[r2SCAN on a learned potential's paths] tetragonal Ti2CN (P4/mmm, No. 123), N vacancy hopping, path: the easiest: E_mig = 4.09 eV
[RPA+ on HSE06's orbitals] SiC, Zr hopping between interstitial positions, 3C, 2+ charge state (remark: If the spin changes on the way, to 2 unpaired electrons, the barrier in r2SCAN could be as low as 1.84 eV; HSE06's own value at that k-point differs by 0.58 eV from that with the cell's usual sampling, so the defect's levels disperse or its state differs; this method missed its lab check): migration energy for three-dimensional diffusion = 1.87 eV
[DFT (r2SCAN)] ZnO, In hopping between interstitial positions, 3+ charge state (remark: r2SCAN's barrier changed by +0.34 eV from the smaller supercell to the larger, so it may not be converged in the cell's size; this method missed its lab check): energy barrier for diffusion within the (0 0 1) plane = 1.35 eV
[hybrid DFT (HSE06)] GaSb, Ni hopping between interstitial positions, neutral charge state: migration barrier in all three dimensions = 0.42 eV
[hybrid DFT (HSE06)] GeO2, Y–vacancy pair moving on the Ge sublattice, rutile, 5- charge state (remark: The guest and the vacancy have formal charges of one sign, so they may repel, and be kept together only by the definition; this method missed its lab check): energy barrier for diffusion within the (1 1 0) plane = 2.64 eV
[RPA+ on HSE06's orbitals] HfO2, C–vacancy pair moving on the O sublattice, monoclinic, neutral charge state (remark: this method missed its lab check): ΔEm ([0 1 0] direction) = 2.89 eV
[hybrid DFT (HSE06)] ZrO2, F hopping between interstitial positions, tetragonal, 1- charge state (remark: With this defect the whole of the smaller supercell can distort from the tetragonal structure, and fall in r2SCAN by 0.4 eV; this method missed its lab check): migration energy for three-dimensional diffusion = 1.19 eV
[DFT (r2SCAN)] GaAs, Y–vacancy pair moving on the Ga sublattice, 3- charge state: migration barrier in all three dimensions = 2.34 eV
[DFT (r2SCAN)] HfSiO4, H hopping between interstitial positions, zircon-type, 1+ charge state (remark: this method missed its lab check): ΔEm ([0 0 1] direction) = 0.38 eV
[DFT (r2SCAN)] MgO, N hopping between interstitial positions, 1+ charge state, unpaired electrons: 2 (remark: this method missed its lab check): migration energy for three-dimensional diffusion = 2.39 eV
[RPA+ on r2SCAN's orbitals] InP, La hopping between interstitial positions, 3+ charge state: migration energy for three-dimensional diffusion = 0.88 eV
[DFT (r2SCAN)] Ge, In migration by the interstitial mechanism, diamond-cubic, charge +1: migration energy for three-dimensional diffusion = 1.23 eV
[r2SCAN on a learned potential's paths] Ba3V2O8 (R-3m), Ba migration by the vacancy mechanism, charge: 2, path: the easiest: E_mig = 0.98 eV
[hybrid DFT (HSE06)] Ga2O3, As hopping between interstitial positions, β-phase, 3+ charge state (remark: this method missed its lab check): ΔEm ([0 1 0] direction) = 0.82 eV
[CCSD(T) embedded in RPA+] BAs, N hopping between interstitial positions, zinc-blende, 1- charge state (remark: HSE06's own value at that k-point differs by 0.38 eV from that with the cell's usual sampling, so the defect's levels disperse or its state differs; The region's orbitals weren't clearly set apart from the rest in both structures, so the two regions may not be alike; this method missed its lab check): migration energy for three-dimensional diffusion = 1.50 eV
[hybrid DFT (HSE06)] AlAs, O hopping between interstitial positions, neutral charge state (remark: The program warned of excitonic_instability at the lowest form or on the highest hop, so an electronic state may not be the lowest): migration barrier in all three dimensions = 1.63 eV
[CCSD(T) embedded in RPA+] MoS2, Si hopping between interstitial positions, bulk 2H, neutral charge state (remark: HSE06's gap at that k-point is only 0.21 eV in one structure, and the RPA is unsure at small gaps; The program warned of excitonic_instability and gap_may_close; The region's orbitals weren't clearly set apart from the rest in both structures, so the two regions may not be alike; The program warned of embedding_orbital_count_uncertain, excitonic_instability and gap_may_close; this method missed its lab check): energy barrier for diffusion within the (0 0 1) plane = 0.93 eV
[RPA+ on r2SCAN's orbitals] GaP, As hopping between interstitial positions, 1- charge state: migration energy for three-dimensional diffusion = 1.05 eV
[RPA+ on r2SCAN's orbitals] Si, Mn hopping between interstitial positions, 1+ charge state, unpaired electrons: 4 (remark: r2SCAN's gap at that k-point is only 0.44 eV in one structure, and the RPA is unsure at small gaps): migration energy for three-dimensional diffusion = 0.66 eV
[hybrid DFT (HSE06)] cubic In2O3 (Ia-3, No. 206), Si hopping between interstitial positions, bixbyite, 4+ charge state: migration barrier in all three dimensions = 2.52 eV
[DFT (r2SCAN)] rhombohedral TaLiO3 (R3c, No. 161), In hopping between interstitial positions, rhombohedral, 3+ charge state: migration energy barrier Em parallel to the (0 0 1) plane = 3.65 eV, upper bound on the 3D migration barrier = 4.21 eV
[RPA+ on HSE06's orbitals] Si3N4, He migration by the interstitial mechanism, β-phase, charge 0 (remark: In this method r2SCAN's two structures are level within 0.03 eV, so they probably aren't its own minimum and saddle, and its own barrier may be higher; this method missed its lab check): ΔEm ([0 0 1] direction) = 0.00 eV
[hybrid DFT (HSE06)] BeO, N–vacancy pair moving on the O sublattice, wurtzite, 1+ charge state (remark: this method missed its lab check): energy barrier for diffusion within the (0 0 1) plane = 2.52 eV
[hybrid DFT (HSE06)] SiO2, He migration by the interstitial mechanism, α-quartz, charge 0 (remark: this method missed its lab check): ΔEm ([0 0 1] direction) = 0.26 eV